Computed values

## the gas-phase reaction GeMe3(iBu) → GeMe3 + iBu
PBE0-D3(BJ) results
BDE_298: 311.7 kJ/mol
reaction entropy at 298 K and 1 bar: 191 J/(mol K)

## the gas-phase reaction BiMe2(NMe2) → BiMe2 + NMe2
PBE0-D3(BJ) results
remark: not checked against measurements
BDE_298: 171.2 kJ/mol
reaction entropy at 298 K and 1 bar: 180 J/(mol K)

## gas-phase reaction Al(allyl)Cl2 → AlCl2 + allyl
r2SCAN-D4//PBE0-D3(BJ) results
remark: not checked against measurements
BDE_298: 251.0 kJ/mol

## the gas-phase reaction GaMe2(NEt2) → GaMe2 + NEt2
CCSD(T)//PBE0-D3(BJ) results
remark: not checked against measurements
BDE_298: 344.2 kJ/mol

## gas-phase reaction GaMe2(acac) → GaMe(acac) + Me, acac: acetylacetonato
CCSD(T)//PBE0-D3(BJ) results
remark: not checked against measurements
BDE_298: 334.1 kJ/mol

## gas-phase reaction GaMe2(NH2) → GaMe(NH2) + Me
PBE0-D3(BJ) results
remark: not checked against measurements
BDE_298: 312.4 kJ/mol
reaction entropy at 298 K and 1 bar: 159 J/(mol K)

## gas-phase reaction Ni(guan)2 → Ni(guan) + guan, guan: N,N'-diisopropyl-2-dimethylamidoguanidinato
ωB97M(2)//PBE0-D3(BJ) results
remark: not checked against measurements; a ground state's spin is unsure
BDE_298: 386.6 kJ/mol

## gas-phase reaction Ir(MeCp)(C2H4)2 → Ir(C2H4)2 + MeCp
CCSD(T)//PBE0-D3(BJ) results
remark: not checked against measurements
BDE_298: 369.3 kJ/mol